Calculated properties

[r2SCAN+rVV10] LiLaIn2I6 in R3, No. 146: net magnetization = 0.00 μB/atom